Simulation summary

Calculations on Y₃InS (space group Pnma, no. 62) with r²SCAN+rVV10 yield a bulk modulus of 68 GPa.
With DFT (r2SCAN), we obtain for Zr12ZnAl3 (space group Im-3m) a bulk modulus of 101 GPa.
With DFT (r2SCAN), we obtain for Ru₃GaGe₂ (space group P3̄m1, no. 164) a bulk modulus of 232 GPa.
With DFT (r2SCAN), we obtain for Sr3Au4Al4 (space group I-43m) a bulk modulus of 69 GPa.
With DFT (r2SCAN), we obtain for CoPt₂ (space group I4/mmm, no. 139) a bulk modulus of 239 GPa.
Calculations on AcPt4In (space group F-43m) with DFT (r2SCAN) yield a bulk modulus of 151 GPa.
Calculations on Cs4ZnSe3 (space group P-1) with r²SCAN+rVV10 yield a bulk modulus of 14 GPa.
Calculations on NdAgOS (space group P4/nmm, no. 129) with DFT (r2SCAN) yield a bulk modulus of 83 GPa.
With DFT (r2SCAN), we obtain for ThRu3 (space group P4/mbm) a bulk modulus of 197 GPa.
With r²SCAN+rVV10, we obtain for ordered MgHf₀.₂₅Ti₀.₇₅N₂ (space group R3̄m, no. 166) a bulk modulus of 214 GPa.
With DFT (r2SCAN), we obtain for ThIr2As (space group Cmcm) a bulk modulus of 185 GPa.
With DFT (r2SCAN), we obtain for ordered Hf₀.₅Zr₀.₅Ru (space group Fm3̄m, no. 225) a bulk modulus of 201 GPa.
With DFT (r2SCAN), we obtain for YAg₃Si₂O₇ (space group P6₃/m, no. 176) a bulk modulus of 106 GPa.
With DFT (r2SCAN), we obtain for ZrMo3N6 (space group P63/mcm) a bulk modulus of 222 GPa.
Calculations on Zr2Fe2GeSi (space group Pmn21) with DFT (r2SCAN) yield a bulk modulus of 144 GPa.
Calculations on VRh₄Cu₃ (space group C2/m, no. 12) with DFT (r2SCAN) yield a bulk modulus of 218 GPa.
Calculations on Ba2Sr3V3O13 (space group P-3) with r²SCAN+U yield a bulk modulus of 69 GPa.
With DFT (r2SCAN), we obtain for CaRu2Ge2 (space group Fddd) a bulk modulus of 106 GPa.
Calculations on K₂Cu₂HfTe₄ (space group C2/m, no. 12) with DFT (r2SCAN) yield a bulk modulus of 33 GPa.
With DFT (r2SCAN), we obtain for CsSr₃Nb₄O₁₃ (space group P4/mmm, no. 123) a bulk modulus of 103 GPa.
Calculations on AcB6 (space group Pm-3m) with DFT (r2SCAN) yield a bulk modulus of 179 GPa.
Calculations on Zr5AgIn2 (space group Cmmm) with DFT (r2SCAN) yield a bulk modulus of 99 GPa.
With r²SCAN+rVV10, we obtain for (As₄S₅)(S₈)₃ (space group P1, no. 1) a bulk modulus of 8 GPa.
Calculations on TiFeNi₄Al₂ (space group P4/mmm, no. 123) with DFT (r2SCAN) yield a bulk modulus of 180 GPa.